Simulation summary

amorphous indium-zinc oxide (5:1 In:Zn), O atom (bonded to 2 In and 1 Zn; to 3 In and 1 Zn without the defect; 1.77 Å from the defect) at an O vacancy (charge +2; the missing O was bonded to 2 In and 1 Zn; nearest metals In at 1.9 Å, Zn at 2.0 Å, In at 2.2 Å, In at 3.0 Å and In at 3.2 Å)
functional: LAK on r2SCAN geometries
remark: such values missed their lab check; a learned potential made the glass; the structure isn't a minimum in HSE06
¹⁷O quadrupolar coupling constant C_Q: -4.00 MHz

amorphous phase of In-Ga-Zn-O with 2:2:1 cation stoichiometry, O atom (bonded to 1 In and 2 Ga at 1.86 to 2.12 Å), quenched, defect-free, sample ID 8
functional: LAK on r2SCAN geometries
remark: such values missed their lab check; a learned potential made the glass
¹⁷O quadrupolar coupling constant C_Q: 4.20 MHz

amorphous phase of In-Ga-Zn-O with 1:3:2 cation stoichiometry, O atom (neighbours Ga at 1.88 Å (which has 4 O), Ga at 1.98 Å (4 O), Zn at 2.03 Å (4 O); 2.73 Å from the defect) at interstitial H (charge -1; as H on metal; nearest metals Ga at 1.6 Å, Zn at 2.0 Å, Ga at 2.6 Å, Ga at 2.9 Å and Ga at 3.0 Å)
functional: HSE06 on r2SCAN geometries
remark: such values missed their lab check; a learned potential made the glass; usually not the lowest form at this charge
¹⁷O quadrupolar coupling constant C_Q: 5.21 MHz
electric field gradient asymmetry parameter: 0.81

low-density amorphous InGaZnO4 (5.53 g/cm³), O atom (bonded to 1 In, 1 Ga and 1 Zn; 2.75 Å from the defect) at an O vacancy holding two H (charge 0; as two H on metals; the missing O was bonded to 1 Ga and 2 Zn; nearest metals Zn at 1.7 Å, Ga at 2.2 Å, Zn at 2.6 Å, Zn at 3.3 Å and Ga at 3.7 Å)
functional: HSE06 on r2SCAN geometries
remark: such values missed their lab check; a learned potential made the glass; includes a lasting rearrangement of the glass
¹⁷O quadrupolar coupling constant C_Q: 4.32 MHz

amorphous phase of In-Ga-Zn-O with 2:1:2 cation stoichiometry, O atom (bonded to 2 In and 2 Ga; 2.88 Å from the defect) at an O vacancy holding one H (charge +1; as H on metal; the missing O was bonded to 1 In, 1 Ga and 2 Zn; nearest metals Zn at 2.0 Å, Zn at 2.0 Å, Ga at 2.2 Å, In at 2.9 Å and Zn at 3.1 Å)
functional: HSE06 on r2SCAN geometries
remark: such values missed their lab check; a learned potential made the glass; includes a lasting rearrangement of the glass
¹⁷O quadrupolar coupling constant C_Q: -2.83 MHz

amorphous indium-gallium oxide (1:2 In:Ga), O atom (bonded to 3 Ga; 3.03 Å from the defect) at an O vacancy (charge 0; the missing O was bonded to 2 In and 2 Ga; nearest metals Ga at 1.8 Å, In at 1.8 Å, Ga at 2.2 Å, In at 2.8 Å and Ga at 3.5 Å)
functional: HSE06 on r2SCAN geometries
remark: such values missed their lab check; a learned potential made the glass; includes a lasting rearrangement of the glass; the sign means little, as η is near 1
¹⁷O quadrupolar coupling constant C_Q: 5.56 MHz

amorphous In-Ga-Zn oxide (In:Ga:Zn = 4:1:1), O atom (bonded to 3 In and 1 Ga; 3.01 Å from the defect) at interstitial H (charge +1; as a hydroxyl; nearest metals In at 2.7 Å, In at 2.7 Å, In at 2.8 Å, In at 3.0 Å and In at 3.1 Å)
functional: LAK on r2SCAN geometries
remark: such values missed their lab check; a learned potential made the glass; the structure isn't a minimum in HSE06; includes a lasting rearrangement of the glass
¹⁷O quadrupolar coupling constant C_Q: 3.00 MHz

amorphous indium-zinc oxide (1:1 In:Zn), O atom (bonded to 2 In and 2 Zn; to 3 In and 2 Zn without the defect; 3.20 Å from the defect) at an O vacancy holding one H (charge +1; as H on metal; the missing O was bonded to 4 In; nearest metals In at 2.1 Å, In at 2.2 Å, In at 2.8 Å, Zn at 3.2 Å and In at 3.2 Å)
functional: r²SCAN
remark: such values missed their lab check; a learned potential made the glass; includes a lasting rearrangement of the glass
¹⁷O quadrupolar coupling constant C_Q: 4.80 MHz
electric field gradient asymmetry parameter: 0.56

amorphous phase of In-Ga-Zn-O with 2:1:1 cation stoichiometry, O atom (bonded to 3 In and 1 Zn; 2.73 Å from the defect) at an O vacancy holding one H (charge +1; as H on metal; the missing O was bonded to 4 In; nearest metals In at 2.0 Å, In at 2.3 Å, In at 2.5 Å, In at 2.7 Å and In at 3.6 Å)
functional: LAK on r2SCAN geometries
remark: such values missed their lab check; a learned potential made the glass
¹⁷O quadrupolar coupling constant C_Q: 2.80 MHz

amorphous gallium-zinc oxide (1:1 Ga:Zn), O atom (bonded to 3 Ga; 3.41 Å from the defect) at interstitial H (charge +1; as a hydroxyl; nearest metals Zn at 2.3 Å, Zn at 2.4 Å, Zn at 2.5 Å, Zn at 2.8 Å and Zn at 3.2 Å)
functional: LAK on r2SCAN geometries
remark: such values missed their lab check; a learned potential made the glass
¹⁷O quadrupolar coupling constant C_Q: 3.66 MHz

amorphous phase of In-Ga-Zn-O with 1:2:1 cation stoichiometry, O atom (bonded to 1 In, 1 Ga and 1 Zn at 1.81 to 2.25 Å), quenched, defect-free, sample ID 3
functional: r2SCAN with semicore states
remark: such values missed their lab check; a learned potential made the glass; the sign means little, as η is near 1
¹⁷O quadrupolar coupling constant C_Q: 4.24 MHz

amorphous phase of In-Ga-Zn-O with 3:2:1 cation stoichiometry, O atom (bonded to 2 In and 1 Ga at 1.86 to 2.11 Å) (the lower in coupling of 2 such), quenched, defect-free, sample ID 2
functional: LAK on r2SCAN geometries
remark: such values missed their lab check; a learned potential made the glass
¹⁷O quadrupolar coupling constant C_Q: 4.78 MHz

amorphous In-Ga-Zn oxide (In:Ga:Zn = 5:1:6), O atom (bonded to 1 In and 2 Zn; 3.16 Å from the defect) at interstitial H (charge -1; as a hydroxyl; nearest metals Zn at 2.5 Å, In at 2.6 Å, In at 2.6 Å, Ga at 2.7 Å and Zn at 2.9 Å)
functional: HSE06 on r2SCAN geometries
remark: such values missed their lab check; a learned potential made the glass; it may ionize in a larger cell; metals trap two of the electrons, and in HSE06 such forms are almost never as stable as charge +1
¹⁷O quadrupolar coupling constant C_Q: 5.52 MHz

amorphous phase of In-Ga-Zn-O with 3:1:1 cation stoichiometry, O atom (bonded to 2 In, 1 Ga and 1 Zn; 3.00 Å from the defect) at an O vacancy holding two H (charge +2; as one H on metal and a hydroxyl; the missing O was bonded to 3 In and 1 Ga; nearest metals Ga at 1.7 Å, In at 2.3 Å, In at 2.6 Å, In at 2.9 Å and In at 3.3 Å)
functional: r²SCAN
remark: such values missed their lab check; a learned potential made the glass
¹⁷O quadrupolar coupling constant C_Q: -1.49 MHz
electric field gradient asymmetry parameter: 0.69

amorphous In-Ga oxide (In:Ga = 3:1), O atom (bonded to 2 In and 1 Ga at 1.80 to 2.34 Å), defect-free, quenched sample 3
functional: HSE06 on r2SCAN geometries
remark: such values missed their lab check; a learned potential made the glass
¹⁷O quadrupolar coupling constant C_Q: 6.18 MHz

amorphous indium-gallium oxide (1:5 In:Ga), O atom (bonded to 2 In and 1 Ga at 1.80 to 2.13 Å), quenched, defect-free, sample ID 2
functional: r²SCAN
remark: such values missed their lab check; a learned potential made the glass
¹⁷O quadrupolar coupling constant C_Q: 5.88 MHz
electric field gradient asymmetry parameter: 0.69

amorphous gallium-zinc oxide (2:1 Ga:Zn), O atom (bonded to 3 Ga; to 2 Ga without the defect; 3.22 Å from the defect) at interstitial H (charge -1; as H on metal; nearest metals Ga at 1.7 Å, Ga at 1.8 Å, Ga at 3.2 Å, Ga at 3.3 Å and Ga at 3.6 Å)
functional: LAK on r2SCAN geometries
remark: such values missed their lab check; a learned potential made the glass; usually not the lowest form at this charge; includes a lasting rearrangement of the glass
¹⁷O quadrupolar coupling constant C_Q: 5.15 MHz

amorphous indium-zinc oxide (1:2 In:Zn), O atom (bonded to 2 In and 2 Zn; 3.52 Å from the defect) at interstitial H (charge -1; as H on metal; nearest metals Zn at 1.7 Å, Zn at 1.8 Å, In at 2.1 Å, Zn at 3.1 Å and Zn at 3.7 Å)
functional: LAK on r2SCAN geometries
remark: such values missed their lab check; a learned potential made the glass; usually not the lowest form at this charge
¹⁷O quadrupolar coupling constant C_Q: -2.68 MHz

amorphous In-Ga-Zn oxide (In:Ga:Zn = 1:3:6), O atom (bonded to 1 Ga and 3 Zn; 2.52 Å from the defect) at an O vacancy holding one H (charge -1; as H on metal; the missing O was bonded to 1 Ga and 3 Zn; nearest metals Zn at 1.4 Å, Zn at 1.4 Å, Zn at 1.6 Å, Zn at 3.4 Å and Zn at 3.4 Å)
functional: HSE06 on r2SCAN geometries
remark: such values missed their lab check; a learned potential made the glass; metals trap two of the electrons, and in HSE06 such forms are almost never as stable as charge +1; the sign means little, as η is near 1
¹⁷O quadrupolar coupling constant C_Q: 3.42 MHz

amorphous phase of In-Ga-Zn-O with 1:1:2 cation stoichiometry, O atom (bonded to 1 In, 1 Ga and 1 Zn; 2.34 Å from the defect) at interstitial H (charge -1; as H on metal; nearest metals Ga at 1.6 Å, Zn at 1.9 Å, Zn at 2.3 Å, In at 3.0 Å and Zn at 3.2 Å)
functional: LAK on r2SCAN geometries
remark: such values missed their lab check; a learned potential made the glass; usually not the lowest form at this charge; includes a lasting rearrangement of the glass
¹⁷O quadrupolar coupling constant C_Q: 6.01 MHz

amorphous phase of In-Ga-Zn-O with 4:2:3 cation stoichiometry, O atom (bonded to 1 In and 2 Ga; 2.65 Å from the defect) at interstitial H (charge -1; as H on metal; nearest metals In at 1.8 Å, Ga at 2.3 Å, Ga at 2.7 Å, Zn at 2.8 Å and Zn at 3.0 Å)
functional: LAK on r2SCAN geometries
remark: such values missed their lab check; a learned potential made the glass; usually not the lowest form at this charge
¹⁷O quadrupolar coupling constant C_Q: 6.23 MHz

amorphous phase of In-Ga-Zn-O with 10:1:1 cation stoichiometry, O atom (bonded to 4 In at 2.11 to 2.39 Å), quenched, defect-free, sample ID 1
functional: HSE06 on r2SCAN geometries
remark: such values missed their lab check; a learned potential made the glass
¹⁷O quadrupolar coupling constant C_Q: 3.52 MHz

amorphous phase of In-Ga-Zn-O with 2:1:3 cation stoichiometry, O atom (bonded to 1 In, 2 Ga and 1 Zn; to 2 In, 1 Ga and 1 Zn without the defect; 3.31 Å from the defect) at interstitial H (charge -1; as a hydroxyl; nearest metals Zn at 2.4 Å, Ga at 2.5 Å, In at 2.7 Å, In at 2.7 Å and In at 2.7 Å)
functional: r²SCAN
remark: such values missed their lab check; a learned potential made the glass; metals trap two of the electrons, and in HSE06 such forms are almost never as stable as charge +1; includes a lasting rearrangement of the glass
¹⁷O quadrupolar coupling constant C_Q: 4.19 MHz
electric field gradient asymmetry parameter: 0.42

amorphous In-Zn oxide (In:Zn = 1:3), O atom (bonded to 1 In and 3 Zn; 2.61 Å from the defect) at interstitial H (charge -1; as H on metal; nearest metals Zn at 1.6 Å, Zn at 1.7 Å, Zn at 2.6 Å, Zn at 2.6 Å and Zn at 2.8 Å)
functional: r²SCAN
remark: such values missed their lab check; a learned potential made the glass; usually not the lowest form at this charge; includes a lasting rearrangement of the glass; the sign means little, as η is near 1
¹⁷O quadrupolar coupling constant C_Q: -1.85 MHz
electric field gradient asymmetry parameter: 0.99